| crystal | space group | method | remark | result |
|---|---|---|---|---|
| Hf2TaNb3C6 | P-3m1 | TM | - | electronic density of states near the Fermi level (within about 0.4 eV) 0.307 states/eV per atom |
| orthorhombic K$_{3}$Ag$_{5}$F$_{8}$ | Amm2, no. 38 | PET-MAD-S 1.6 (machine-learned potential) | doubtful: the cell and its end members may not have kept one structure | E$_{mix}$ (ref. AgF and KF, both P63/mmc) 43.08 meV per atom |